{"compound": "HfF4(-111)", "system": "reaction Hf* + 4 F* + 4 Hhfac(g) → Hf vacancy + Hf(hfac)4(g) + 4 HF(g) at a top Hf atom (originally bonded to 6 F), in-plane supercell area: 1.78 nm2", "method": "rev-vdW-DF2//r2SCAN+rVV10", "remark": "r2SCAN+rVV10 missed its lab check on which materials etch", "energy change of the overall reaction per etched atom [eV]": 2.05}
{"compound": "BaF2(111)", "system": "reaction Ba* + 2 F* + SiH4(g) → Ba vacancy + BaHF(g) + SiH3F(g) at a top Ba atom (originally bonded to 7 F), 1.48 nm² cell", "method": "ωB97M-V//r2SCAN+rVV10", "remark": "r2SCAN+rVV10 missed its lab check on which materials etch", "energy change of the overall reaction per etched atom [eV]": 7.36}
{"compound": "SnF4(001)", "system": "reaction Sn* + 4 F* + 3 NH3(g) → Sn vacancy + SnF(NH2)3(g) + 3 HF(g) at a top Sn atom (originally bonded to 6 F), 1.65 nm² cell", "method": "HSE06-D3(BJ)//r2SCAN+rVV10", "remark": "r2SCAN+rVV10 missed its lab check on which materials etch", "energy change of the overall reaction per etched atom [eV]": 5.23}
{"compound": "HfF4(s)", "space_group": "C2/c", "system": "etch reaction HfF4(s) + H2O(g) → HfF3(OH)(g) + HF(g)", "method": "ωB97M-V//r2SCAN+rVV10", "remark": "only r2SCAN+rVV10 has a lab check's verdict", "energy change of the overall reaction per etched atom [eV]": 3.22}
{"compound": "GaF3 (01-12) facet at its site of sixfold coordination", "system": "reaction Ga* + 3 F* + 3 Si(CH3)3(OCH3)(g) → Ga vacancy + Ga(OCH3)3(g) + 3 SiF(CH3)3(g) at a top Ga atom (originally bonded to 6 F), in-plane supercell area: 2.01 nm2", "method": "r2SCAN+rVV10", "remark": "this method missed its lab check on which materials etch", "energy change of the overall reaction per etched atom [eV]": 3.84}
{"compound": "Y2O3(s)", "space_group": "Ia-3", "system": "etch reaction 1/2 Y2O3(s) + 3 HCl(g) + THF(g) → YCl3(THF)(g) + 1.5 H2O(g)", "method": "HSE06-D3(BJ)//r2SCAN+rVV10", "remark": "only r2SCAN+rVV10 has a lab check's verdict", "energy change of the overall reaction per etched atom [eV]": -0.33}
{"compound": "LaF3(s)", "space_group": "P-3c1", "system": "etch reaction LaF3(s) + 3 CH3SH(g) → La(SCH3)3(g) + 3 HF(g)", "method": "rev-vdW-DF2//r2SCAN+rVV10", "remark": "only r2SCAN+rVV10 has a lab check's verdict", "energy change of the overall reaction per etched atom [eV]": 6.74}
{"compound": "Ga2O3(s)", "space_group": "C2/m", "system": "etch reaction 1/2 Ga2O3(s) + 3 HCl(g) + 2 CH3CN(g) → GaCl3(CH3CN)2(g) + 1.5 H2O(g)", "method": "r2SCAN+rVV10", "energy change of the overall reaction per etched atom [eV]": -1.15}